DFT results

According to RPBE//r2SCAN+rVV10, the etch step (*N)2(*NH)SiBr + HF(g) → (*N)2SiBrF···*NH2 (HF adding across the Si-N back bond (to *NH)) on β-Si3N4(0001) slab capped with 6.0 NH2/nm² and 6.0 NH/nm² (1.50 nm² cell) (remark: not checked against measurements) has an adsorption energy before reaction (negative if bound) of -0.47 eV.

According to HSE06 (relaxed in HSE06) + transition-state theory with r2SCAN prefactors, Cl_O in amorphous Ga-Zn oxide (Ga:Zn = 1:1) (mean over sites) (remark: a learned potential made the glass; not checked against measurements; a lower hop is often missed; one hop doesn't show how mobile it is) has a log10 of the lowest-barrier hop's rate per second (charge +1, Cl moves to another place, at 100 °C) of -7.3, a log10 of the lowest-barrier hop's rate per second (charge +1, Cl moves to another place, at 250 °C) of -1.5 and a log10 of the lowest-barrier hop's rate per second (charge +1, Cl moves to another place, at 400 °C) of 1.8.